First-principles data

Crystal	Space group	Theory	Result
barium hexafluorohafnate (BaHfF6)	R-3m, No. 166	r2SCAN meta-GGA	electron effective mass for density of states calculations 1.0 m_0; conduction-band effective DOS at 300 K 2.7e+19 per cm³; ΔE to next CB 0.35 eV; hole effective mass 3.3 m_0; valence-band density-of-states effective mass 4.3 m_0; hole effective density of states (Nv) at 300 K 2.2e+20 per cm³
Ca3OTe2	C2/c, No. 15	r²SCAN+rVV10	electron effective mass for density of states calculations 1.2 m_0; conduction-band effective DOS at 300 K 3.3e+19 per cm³; ΔE to next CB 0.06 eV; hole effective mass 1.2 m_0; valence-band density-of-states effective mass 2.6 m_0; hole effective density of states (Nv) at 300 K 1e+20 per cm³
Ca2RuIrO6	C2/m, No. 12	r2SCAN meta-GGA	electron effective mass for density of states calculations 3.1 m_0; conduction-band effective DOS at 300 K 1.4e+20 per cm³; separation between the lowest conduction band and the next one of the same spin 0.39 eV; hole effective mass 4.4 m_0; valence-band density-of-states effective mass 9.4 m_0; hole effective density of states (Nv) at 300 K 7.2e+20 per cm³
C16H20FeLiN	P-1	r²SCAN+rVV10	electron effective mass for density of states calculations 8.8 m_0; conduction-band effective DOS at 300 K 6.5e+20 per cm³; ΔE to next CB 0.00 eV; hole effective mass 20 m_0; valence-band density-of-states effective mass 15 m_0; hole effective density of states (Nv) at 300 K 1.4e+21 per cm³
CoAuS2	P63/mmc, No. 194	r2SCAN meta-GGA	electron effective mass for density of states calculations 2.0 m_0; conduction-band effective DOS at 300 K 7.2e+19 per cm³; ΔE to next CB 0.82 eV; hole effective mass 1.2 m_0; valence-band density-of-states effective mass 2.8 m_0; hole effective density of states (Nv) at 300 K 1.2e+20 per cm³
Cs2TlSb2Cl9	P-3m1, No. 164	r²SCAN+rVV10	electron effective mass for density of states calculations 2.2 m_0; conduction-band effective DOS at 300 K 8.3e+19 per cm³; ΔE to next CB 0.00 eV; hole effective mass 1.1 m_0; valence-band density-of-states effective mass 1.5 m_0; hole effective density of states (Nv) at 300 K 4.6e+19 per cm³
Na2MgGeCl6	R3	r2SCAN meta-GGA	electron effective mass for density of states calculations 2.4 m_0; conduction-band effective DOS at 300 K 9.1e+19 per cm³; ΔE to next CB 0.46 eV; hole effective mass 6.4 m_0; valence-band density-of-states effective mass 13 m_0; hole effective density of states (Nv) at 300 K 1.2e+21 per cm³
Rb3SbH2	P-1, No. 2	r²SCAN+rVV10	electron effective mass for density of states calculations 0.61 m_0; conduction-band effective DOS at 300 K 1.2e+19 per cm³; ΔE to next CB 0.10 eV; hole effective mass 3.3 m_0; valence-band density-of-states effective mass 7.1 m_0; hole effective density of states (Nv) at 300 K 4.7e+20 per cm³
EuB5O7F3	Cmc21	r2SCAN meta-GGA	electron effective mass for density of states calculations 0.40 m_0; conduction-band effective DOS at 300 K 6.3e+18 per cm³; separation between the lowest conduction band and the next one of the same spin 0.81 eV; separation between the spin-up and spin-down conduction band minima 0.13 eV; valence-band density-of-states effective mass 35 m_0; hole effective density of states (Nv) at 300 K 5.2e+21 per cm³
HfNF	Pmmn, No. 59	r²SCAN+rVV10	electron effective mass for density of states calculations 1.8 m_0; conduction-band effective DOS at 300 K 5.9e+19 per cm³; ΔE to next CB 0.27 eV; hole effective mass 0.60 m_0; valence-band density-of-states effective mass 1.9 m_0; hole effective density of states (Nv) at 300 K 6.7e+19 per cm³
C14H14O2S	Pc, No. 7	r²SCAN+rVV10	electron effective mass for density of states calculations 12 m_0; conduction-band effective DOS at 300 K 1e+21 per cm³; ΔE to next CB 0.00 eV; hole effective mass 5.1 m_0; valence-band density-of-states effective mass 3.9 m_0; hole effective density of states (Nv) at 300 K 1.9e+20 per cm³
TbInSnCl6	P312	r²SCAN+rVV10	electron effective mass for density of states calculations 3.1 m_0; conduction-band effective DOS at 300 K 1.4e+20 per cm³; ΔE to next CB 0.09 eV; hole effective mass 1.5 m_0; valence-band density-of-states effective mass 1.7 m_0; hole effective density of states (Nv) at 300 K 5.7e+19 per cm³
Bi3Ga5O12	Ia-3d, No. 230	r2SCAN meta-GGA	electron effective mass for density of states calculations 7.6 m_0; conduction-band effective DOS at 300 K 5.3e+20 per cm³; ΔE to next CB 0.00 eV; hole effective mass 2.0 m_0; valence-band density-of-states effective mass 3.0 m_0; hole effective density of states (Nv) at 300 K 1.3e+20 per cm³
RbK2VF5	Immm, No. 71	r²SCAN+U	electron effective mass for density of states calculations 0.58 m_0; conduction-band effective DOS at 300 K 1.1e+19 per cm³; separation between the lowest conduction band and the next one of the same spin 1.82 eV; valence-band density-of-states effective mass 39 m_0; hole effective density of states (Nv) at 300 K 6e+21 per cm³; energy separation to the next valence band of the same spin 0.02 eV
K3AgCo2Br8	P-3m1, No. 164	r²SCAN+U+rVV10	electron effective mass for density of states calculations 5.9 m_0; conduction-band effective DOS at 300 K 3.6e+20 per cm³; separation between the lowest conduction band and the next one of the same spin 0.10 eV; hole effective mass 1.9 m_0; valence-band density-of-states effective mass 3.9 m_0; hole effective density of states (Nv) at 300 K 1.9e+20 per cm³
Tl4Pa3NpO12	Im-3m, No. 229	r2SCAN meta-GGA	electron effective mass for density of states calculations 12 m_0; conduction-band effective DOS at 300 K 1.1e+21 per cm³; separation between the lowest conduction band and the next one of the same spin 0.17 eV; hole effective mass 35 m_0; valence-band density-of-states effective mass 13 m_0; hole effective density of states (Nv) at 300 K 1.2e+21 per cm³
NaSbTeO6	P-31c, No. 163	r2SCAN meta-GGA	electron effective mass for density of states calculations 0.47 m_0; conduction-band effective DOS at 300 K 8e+18 per cm³; ΔE to next CB 0.62 eV; hole effective mass 5.5 m_0; valence-band density-of-states effective mass 8.1 m_0; hole effective density of states (Nv) at 300 K 5.8e+20 per cm³
NaTlCaBr4	Imma, No. 74	r²SCAN+rVV10	electron effective mass for density of states calculations 1.6 m_0; conduction-band effective DOS at 300 K 5e+19 per cm³; ΔE to next CB 0.11 eV; hole effective mass 1.4 m_0; valence-band density-of-states effective mass 5.6 m_0; hole effective density of states (Nv) at 300 K 3.3e+20 per cm³
RaSnO3	Pm-3m	r2SCAN meta-GGA	electron effective mass for density of states calculations 0.16 m_0; conduction-band effective DOS at 300 K 1.6e+18 per cm³; ΔE to next CB 4.96 eV; hole effective mass 2.1 m_0; valence-band density-of-states effective mass 9.2 m_0; hole effective density of states (Nv) at 300 K 6.9e+20 per cm³
CsBiGeS4	P21/c	r²SCAN+rVV10	electron effective mass for density of states calculations 0.83 m_0; conduction-band effective DOS at 300 K 1.9e+19 per cm³; ΔE to next CB 0.00 eV; hole effective mass 2.4 m_0; valence-band density-of-states effective mass 5.5 m_0; hole effective density of states (Nv) at 300 K 3.2e+20 per cm³
FePdTeO6	P42nm	r²SCAN+U	electron effective mass for density of states calculations 3.1 m_0; conduction-band effective DOS at 300 K 1.4e+20 per cm³; separation between the lowest conduction band and the next one of the same spin 0.13 eV; separation between the spin-up and spin-down conduction band minima 0.18 eV; hole effective mass 2.9 m_0; valence-band density-of-states effective mass 5.5 m_0
CsCuRhCl6	C2, No. 5	r²SCAN+rVV10	electron effective mass for density of states calculations 10 m_0; conduction-band effective DOS at 300 K 8.3e+20 per cm³; separation between the lowest conduction band and the next one of the same spin 1.30 eV; separation between the spin-up and spin-down conduction band minima 1.34 eV; hole effective mass 15 m_0; valence-band density-of-states effective mass 6.8 m_0
AgCuHgSiSe4	I-4, No. 82	r2SCAN meta-GGA	electron effective mass for density of states calculations 0.057 m_0; conduction-band effective DOS at 300 K 3.4e+17 per cm³; ΔE to next CB 2.04 eV; hole effective mass 0.81 m_0; valence-band density-of-states effective mass 1.6 m_0; hole effective density of states (Nv) at 300 K 5.2e+19 per cm³
LiAgPd2F6	R3	r2SCAN meta-GGA	electron effective mass for density of states calculations 6.2 m_0; conduction-band effective DOS at 300 K 3.8e+20 per cm³; separation between the lowest conduction band and the next one of the same spin 0.20 eV; separation between the spin-up and spin-down conduction band minima 0.06 eV; hole effective mass 17 m_0; valence-band density-of-states effective mass 24 m_0
C8H8O5	P-1	r²SCAN+rVV10	electron effective mass for density of states calculations 5.3 m_0; conduction-band effective DOS at 300 K 3e+20 per cm³; ΔE to next CB 0.20 eV; hole effective mass 22 m_0; valence-band density-of-states effective mass 14 m_0; hole effective density of states (Nv) at 300 K 1.3e+21 per cm³
Rb2IF	P4/nmm, No. 129	r²SCAN+rVV10	electron effective mass for density of states calculations 0.40 m_0; conduction-band effective DOS at 300 K 6.3e+18 per cm³; ΔE to next CB 0.60 eV; hole effective mass 3.6 m_0; valence-band density-of-states effective mass 7.8 m_0; hole effective density of states (Nv) at 300 K 5.4e+20 per cm³
KUTaO6	Imma	r2SCAN meta-GGA	electron effective mass for density of states calculations 23 m_0; conduction-band effective DOS at 300 K 2.8e+21 per cm³; ΔE to next CB 0.00 eV; hole effective mass 2.4 m_0; valence-band density-of-states effective mass 5.4 m_0; hole effective density of states (Nv) at 300 K 3.1e+20 per cm³
C12H11Cl2N3Zn	P-1, No. 2	r²SCAN+rVV10	electron effective mass for density of states calculations 4.6 m_0; conduction-band effective DOS at 300 K 2.5e+20 per cm³; ΔE to next CB 0.11 eV; hole effective mass 4.9 m_0; valence-band density-of-states effective mass 6.8 m_0; hole effective density of states (Nv) at 300 K 4.4e+20 per cm³
Y2HfO5	Cmcm, No. 63	r2SCAN meta-GGA	electron effective mass for density of states calculations 0.53 m_0; conduction-band effective DOS at 300 K 9.7e+18 per cm³; ΔE to next CB 0.99 eV; hole effective mass 2.1 m_0; valence-band density-of-states effective mass 3.6 m_0; hole effective density of states (Nv) at 300 K 1.7e+20 per cm³
Ba2TmInSe5	Cmc21	r²SCAN+rVV10	electron effective mass for density of states calculations 0.28 m_0; conduction-band effective DOS at 300 K 3.7e+18 per cm³; ΔE to next CB 0.51 eV; hole effective mass 1.1 m_0; valence-band density-of-states effective mass 1.3 m_0; hole effective density of states (Nv) at 300 K 3.9e+19 per cm³
Ag3CuS2	I41/a, No. 88	r2SCAN meta-GGA	electron effective mass for density of states calculations 0.55 m_0; conduction-band effective DOS at 300 K 1e+19 per cm³; ΔE to next CB 0.00 eV; hole effective mass 1.3 m_0; valence-band density-of-states effective mass 5.9 m_0; hole effective density of states (Nv) at 300 K 3.6e+20 per cm³
C5H6N2O5	P-1, No. 2	r²SCAN+rVV10	electron effective mass for density of states calculations 6.0 m_0; conduction-band effective DOS at 300 K 3.7e+20 per cm³; ΔE to next CB 0.34 eV; hole effective mass 2.5 m_0; valence-band density-of-states effective mass 2.5 m_0; hole effective density of states (Nv) at 300 K 9.8e+19 per cm³